First-principles data

tetragonal Al1 In1 P2 (P-4m2), Ge-on-P substitution / DFT-r2SCAN / Bader charge of the Ge atom (defect charge +1): -1.09 e / Bader charge of the Ge atom (defect charge 0): -1.28 e / Bader charge of the Ge atom (defect charge -1): -1.45 e